Simulation summary

PbSb2O6-type calcium metaantimonate (P-31m, No. 162), (0001)-plane biaxial strain: -4.5%, cell clamped out of plane / HSE06@PBE / theoretical smallest direct gap: 5.833 eV
Sn2As2STe4 (P-3m1, No. 164), keeping the Sn2Sb2STe4 lattice / r²SCAN-L / theoretical smallest direct gap: 0.528 eV
tin(IV) fluoride (I-43m, No. 217) / WC / theoretical smallest direct gap: 2.758 eV
MnRe3Ga4Si4 (I4mm, No. 107), uniaxially strained by -1.5% along [110] / HSE06 / theoretical smallest direct gap: 1.146 eV